DFT results

Compound  Symmetry  Case  Functional  Result
LaRhPdGa₂  P4/nmm  neutral vacant Rh site (Vac_{Rh}), 30-atom supercell, referenced to the pure elements  r2SCAN+D3(BJ)  formation energy 1.9 eV
Hf2RuGe2  P4/mbm  (100) surface, 6.4 Å film  r2SCAN meta-GGA  density of states within about 0.2 eV of the Fermi level 0.632 states/eV per atom